Simulation summary

With r2SCAN, we obtain for an isolated Ni atom dissolved in a-SiOC (9% C, no H) (in the +1 charge state, mean over the most stable site of each cell) (remark: the glass is a bond-switching model) a QTAIM charge of Ni of 0.77 e and a M_tot of 1 Bohr magnetons.